Q: What does LAK on r2SCAN geometries give for InAs (F-43m) with S on 1.56% of the As sites (2.8×10²⁰ cm⁻³) (periodic array of neutral dopants, at the undoped r2SCAN+rVV10 lattice, no spin-orbit coupling) (remark: not checked against measurements)?
A: The dopant scattering potential for electrons (rms matrix element times cell volume, between states 0.45 Å⁻¹ apart and 1.25 eV from the band edge) is 130 eV Å³.

Q: What does ωB97M(2) with measured sublimation enthalpies and rev-vdW-DF2's formation energy of the solid give for the reaction Ir(C2H4)2Cp(g) + Al(CH3)3(g) → IrAl(s) + CpH(g) + 2 C2H4(g) + 2/3 C2H2(g) + 5/3 CH4(g) (remark: the same calculation in ωB97M-V missed its lab check)?
A: The reaction enthalpy at 298 K is 0.03 eV.

Task: estimate the TASK on r2SCAN+rVV10 geometries result for a shorted capacitor of polar (Pca21) Hf0.5Zr0.5O2 (111) between Ru(0001) electrodes (6 cation planes thick, ordered alloy, hcp Ru strained to fit the film, abrupt single-domain model, polarization counted from cubic fluorite, with 1 O removed for each outermost cation at its top interface, polarized away from the top interface) (remark: not checked against measurements).
Answer: shift of the top interface's electron barrier from the stoichiometric interface's -0.33 eV

Q: What does r²SCAN give for an H atom (neighbours Zn at 1.61 Å (which has 3 O), Ga at 1.75 Å (4 O); nearest O at 2.40 and 2.52 Å; H at 2.07 Å) at an O vacancy holding two H (charge 0; as two H on metals; the missing O was bonded to 2 In, 1 Ga and 1 Zn; nearest metals Ga at 2.2 Å, Zn at 2.2 Å, In at 2.2 Å, In at 2.3 Å and In at 3.6 Å) in amorphous InGaZnO_x (In/Ga/Zn molar ratio 10/1/1) (remark: such values missed their lab check, which had only other elements; a learned potential made the glass)?
A: The quadrupole coupling C_Q of ²H is 0.068 MHz and the field-gradient asymmetry η is 0.46.

Task: estimate the rev-vdW-DF2 result for adsorbed SOCl₂ on clean TiN(100) (adsorbed without dissociation, 0.86/nm²) (remark: the same calculation in r2SCAN+rVV10 missed its lab check; partly dissociated, with a bond stretched by over 18%; at best metastable, as a reacted form is lower in r2SCAN+rVV10).
Answer: adsorption energy (negative if bound) -3.68 eV

Task: estimate the r²SCAN result for a missing Si atom in PdSi [Pnma].
Answer: relaxation volume (96-site supercell) -5.8 Å³

Task: estimate the transition-state theory on HSE06-D3(BJ)//r2SCAN+rVV10 result for the reaction Te (adatom) + Sb (top layer) → Te (top layer) + Sb (adatom) (an adatom's exchange into the top layer) on clean GaSb(110) surface (1.58 nm² slab cell) (remark: not checked against measurements; a spin crossing wasn't calculated; a structure isn't fully relaxed; its electronic state is in doubt).
Answer: log10 of the rate constant of crossing the barrier in s⁻¹ (from an intermediate, 400 °C) 5.8, log10 of the rate constant of crossing the barrier in s⁻¹ (from an intermediate, 550 °C) 7.1 and log10 of the rate constant of crossing the barrier in s⁻¹ (from an intermediate, 700 °C) 7.9

Q: What does HSE06 give for polar orthorhombic HfO₂ whose cation sites are 12.5% La and 6.25% Ce, with 3.12% of the O sites vacant to compensate (fully relaxed Hf₂₆La₄Ce₂O₆₂ supercell, one special quasi-random structure) (remark: not checked against measurements; the polar phase is strongly distorted)?
A: The lattice constant a is 5.282 Å, the lattice constant b is 5.161 Å and the lattice constant c is 5.166 Å.

Q: What does r2SCAN on r2SCAN+rVV10 geometries give for a C atom (in C6H20GeHfN3O3; bonded to 3 H and N; one of 6 alike) of the adsorbed product of the step Ge-O-H* + Hf(NMe2)4 → Ge-O-Hf(NMe2)3* + HNMe2 (earlier: GeCl4 binds at O-H and loses Cl as HCl, then H2O replaces the grafted group's Cl with OH, releasing HCl (three times)) on α-cristobalite SiO₂(101) surface with 4.9 single silanol groups per nm² (at a coverage of 0.61/nm²) (remark: the product may have lower forms)?
A: The Bader charge of C (ground state) is 0.41 e, the Bader charge of C (with the core hole, counting its charge) is -0.76 e, the adsorbate's gain of Bader electrons with the core hole (which overstates the charge transfer) is 0.08 and the range of the initial-state C 1s shifts over the like atoms (highest less lowest) is 0.36 eV.

Task: estimate the HSE06 result for defect complex of an oxygen vacancy and an added nitrogen atom near the a-SiO₂/a-InGaZnO₄ heterointerface (model 2) (0.5 Å from interface 2 on the amorphous SiO₂ side) (remark: one site in one model; this method missed its lab check).
Answer: transition level above valence band of amorphous InGaZnO4 (+2/0) 1.81 eV

Q: What does a collision-limit estimate on PBE0-D3(BJ) give for the gas-phase reaction SiF(NMe2)3 → SiF(NMe2)2 + NMe2 (remark: not checked against measurements)?
A: The log10 of an upper bound on the high-pressure rate constant in s⁻¹ (200 °C) is -23.7, the log10 of an upper bound on the high-pressure rate constant in s⁻¹ (300 °C) is -16.0 and the log10 of an upper bound on the high-pressure rate constant in s⁻¹ (400 °C) is -10.6.

Task: estimate the rev-vdW-DF2 result for Ru in place of one Ni atom 4.4 Å below the Ni-terminated δ-Ni2Si(100) surface (axes b < a < c) (remark: this method missed its lab check on pure metals; the clean slab may be magnetic).
Answer: substitution energy (Ru taken from solid Ru, Ni returned to ferromagnetic solid Ni) 0.28 eV

Q: What does HSE06 on r2SCAN geometries give for an O atom (bonded to 3 In and 1 Zn; to 2 In and 1 Zn without the defect; 3.90 Å from the defect) at an O vacancy holding two H (charge +2; as one H on metal and a hydroxyl; the missing O was bonded to 2 In and 2 Zn; nearest metals In at 2.2 Å, In at 2.6 Å, Zn at 2.7 Å, Zn at 3.0 Å and In at 3.8 Å) in amorphous InGaZnO_x (In/Ga/Zn molar ratio 2/1/2) (remark: such values missed their lab check; a learned potential made the glass; the structure isn't a minimum in HSE06)?
A: The quadrupole coupling C_Q of ¹⁷O is 6.11 MHz.

Q: What does optB88-vdW//rev-vdW-DF2 give for the reaction NH* → H* + N* on Sc/Si-terminated ScSi(010) (axes c < a < b) (remark: the same calculation in rev-vdW-DF2 missed its lab check; the program warned about an electronic state)?
A: The activation barrier from the adsorbed reactant is 1.29 eV.

Q: What does r2SCAN+rVV10 give for Si-alloyed polar Pca2₁ HfO₂ with Si on 6.25% of cation sites ((111)-oriented film at 0% biaxial strain, single Hf₃₀Si₂O₆₄ special quasirandom structure)?
A: The mean Bader charge of Si is 3.30 e, the mean Bader charge of Hf is 2.73 e and the mean Bader charge of O is -1.38 e.

Task: estimate the CCSD(T)//PBE0-D3(BJ) result for the gas-phase reaction MoO2Cl2 → MoO2Cl + Cl.
Answer: reaction enthalpy at 298 K 402.4 kJ/mol

Q: What does transition-state theory on rev-vdW-DF2//r2SCAN+rVV10 give for (ethylcyclopentadienyl)(pyrrolyl)ruthenium adsorbed on bare Co(0001) surface (cell footprint 0.84 nm², gas pressure set to 10 Pa) (remark: this method missed its lab check on desorption; crowded by its periodic images; the adsorbed molecule has a nearly broken bond)?
A: The log10 of the equilibrium fractional coverage by the intact molecule, ignoring reactions (250 °C) is 0.0.

Task: estimate the r²SCAN result for a substitutional Ru impurity at the Al site in 2H-AlN (charge +1, atom: N with 3 Al at 1.91 to 1.92 Å and 1 Ru at 1.95 Å, 1.9 Å from the defect).
Answer: Bader charge of N (ground state) -1.92 e and change in the Bader charge of N (from the perfect crystal) 0.48 e

Q: What does r²SCAN give for Ta at the coincidence interface of Cu(111) with bcc Ta(110) (one solute atom per 0.78 nm², with Ta strained 3.1% and -2.7% to fit a 14:10 surface-cell match at 10.2° rotation) (remark: not checked against measurements; an idealized interface, with no sites tried inside the Ta)?
A: The segregation energy from a substitutional site in bulk Cu (negative if bound) (most stable site) is -0.75 eV.

Q: What does DLPNO-CCSD(T)/CBS//B3LYP-D4 plus ωB97M-V/SMD solvation give for the process SiHF₂(SiH₃) + H₂O → SiF₂(OH)(SiH₃) + H₂ in the aqueous phase (1 M undissociated species in pure water, implicit solvent only) (remark: checked against only a few measurements)?
A: The Gibbs energy of reaction at 25 °C is -96.3 kJ/mol.

Task: estimate the LAK ΔSCF on r2SCAN geometries result for an O atom (neighbours Ga at 1.86 Å (which has 4 O), Ga at 1.87 Å (5 O), Ga at 1.87 Å (5 O)) in amorphous oxide of Ga and Zn in the atomic ratio 5:1 (non-defective cell, melt-quench realization 1) (remark: not checked against measurements; a learned potential made the glass).
Answer: core-level O 1s binding-energy shift (relative to its element's mean in the defect-free film) 0.61 eV

Task: estimate the r2SCAN-D4/SMD//B3LYP-D4 with 12 explicit outer waters result for the aqueous equilibrium [B(OH)3] + HF ⇌ [BF(OH)2(H2O)] (remark: not checked against measurements, and ωB97M-V/SMD's mean absolute error on binding constants is 1.8 log units).
Answer: log10 of the equilibrium constant at 25 °C 0.7

Task: estimate the PBE0-D3(BJ) result for the gas-phase reaction tmeda → CH3N(CH3)CHCH2 + HN(CH3)2 (tmeda: tetramethylethylenediamine) (remark: not checked against measurements).
Answer: reaction enthalpy at 298 K 54.0 kJ/mol and reaction entropy at 298 K and 1 bar 198 J/(mol K)

Task: estimate the r2SCAN+rVV10 result for Hf₀.₂₅Zr₀.₇₅O₂ (polar orthorhombic Pca2₁) doped with Y on 12.5% of the cation sublattice and charge-balanced by vacancies on 3.12% of O sites (fully relaxed Zr₂₁Hf₇Y₄O₆₂ supercell, one special quasi-random structure) (remark: a more distorted form of the stress-free polar phase is lower).
Answer: effective coordination number of O 3.4 and mean bond length of O 2.148 Å